monoclinic Co3NiAl2 (space group Cm), +1.6% isotropic strain within the (100) plane by MACE-MPA-0 (machine-learned potential) => strain energy per atom 0.512 meV atom⁻¹, average in-plane stress (tensile positive) 0.285 GPa
hexagonal copper(I) chromite (CuCrO2) (space group P63/mmc), under biaxial strain of +1.5% in the (0001) plane, other dimensions fixed by rigid-ion Morse (force field) => strain energy per atom 4.920 meV atom⁻¹, average in-plane stress (tensile positive) 4.530 GPa
B-ditantalum pentoxide, +1% isotropic strain within the (100) plane by GGA-PBEsol => strain energy per atom 1.735 meV atom⁻¹, average in-plane stress (tensile positive) 2.656 GPa
MgPb3Sn2S6 (space group P3m1), -1.5% biaxial strain in the (0001) plane, other dimensions held by SevenNet-0 (machine-learned potential) => strain energy per atom 3.842 meV atom⁻¹, average in-plane stress (tensile positive) -1.715 GPa
Chevrel-phase Mo3S4, uniaxial strain ε = -1.5% along [1-100] by CHGNet 0.3.0 (machine-learned potential) => strain energy per atom 0.369 meV atom⁻¹, stress along the uniaxial loading direction (positive for tension) -0.330 GPa
laitakarite (Bi4Se3) (space group R-3m), uniaxial strain ε = +2.4% along [0001] by vdW-DF3-opt2 => strain energy per atom 1.293 meV atom⁻¹, stress along the uniaxial loading direction (positive for tension) 0.668 GPa
rhombohedral GaIn3AlN5 (space group R3m), uniaxial strain ε = -0.75% along [11-20] by PET-OMAD-S (machine-learned potential) => strain energy per atom 0.430 meV atom⁻¹, stress along the uniaxial loading direction (positive for tension) -1.335 GPa
HfNi2Al5 (space group I4/mmm), -1.5% biaxial strain in the (001) plane by CHGNet 0.3.0 (machine-learned potential) => strain energy per atom 1.476 meV atom⁻¹, average in-plane stress (tensile positive) -1.051 GPa